| Crystal | System | Functional | Remark | ΔE_r for forming the adsorbed products from the non-interacting reactants [eV] |
|---|---|---|---|---|
| amorphous HfO2 with 6.7 OH per nm² | reaction [C6H6N]* + GaCl3 → Cl* + [C6H6N]GaCl2 at a full inhibitor layer of aniline (bound by aniline + OH* → C6H6N* + H2O; 4.2 per nm²), 1.19 nm² cell | r²SCAN+rVV10 | not checked against measurements; in the adsorbed product the ligand only bridges to the surface; one patch of a glass that a learned potential made | -1.28 |